Simulation summary

compound, case, theory, remark, result
an O vacancy near the interface of amorphous HfO2 on monolayer WSe2, "2.5 Å into the amorphous HfO2 from interface 1, at a site bonded to 3 Hf, Fermi level at the VBM of monolayer WSe2, against O2 molecules", HSE06+D3(BJ), one site in one model; the defect moves or rebonds away from this site; a lower structure may be missing; not checked against measurements, formation energy (charge +2) 2.64 eV
"F-doped amorphous In-Zn-O (one F_O, In:Zn = 1:3)", "on a fourfold O site with Zn (1.99, 2.02 Å) and In (2.13, 2.30 Å) neighbors in the pristine host, Fermi energy at the conduction band edge, with respect to ½F2 and ½O2", HISS, a learned potential made the glass; not checked against measurements; one site in one model; includes a lasting rearrangement of the glass, formation energy (charge +1) -1.15 eV
O_i near the interfaces of ZrO2 with a SiO2 interlayer on Si(001), "1.5 Å into the amorphous SiO2 from interface 3, the second interface of SiO2 with ZrO2, bonded to 1 O + 1 Si at charge 0, bonded to 2 Si at charge -2, Fermi level at the VBM of Si, against O2 molecules", DFT-r2SCAN, one site in one model; not checked against measurements, formation energy (charge 0) 0.86 eV
HCO adsorbate on Ru(0001) with a preadsorbed chd density of 1.3 nm⁻², "1.59 nm² cell, chd: 1,3-cyclohexadiene", r2SCAN+rVV10//rev-vdW-DF2, the same calculation in rev-vdW-DF2 missed its lab check on clean surfaces; an adsorbed state may be short-lived; the search may have missed a lower arrangement of the layer, "formation energy (against CH4(g), H2O(g) and H2(g)) 1.22 eV"